First-principles data

HISS gives Sb2InSn [P4/mmm] a bulk elastic modulus of 60 GPa. HISS gives FeCo3 [P4/mmm] (remark: not the ground state) a calculated bandgap energy of 0.00 eV.